Calculated properties

## Sb on top of CdSe(101̄0)
DFT (r2SCAN) results
interfacial energy per unit area (γ_int): 0.239 J m⁻²

## SrLaScSiO6 (F-43m)
evGW0 from r²SCAN results
smallest direct gap from eigenvalue self-consistent GW0: 6.26 eV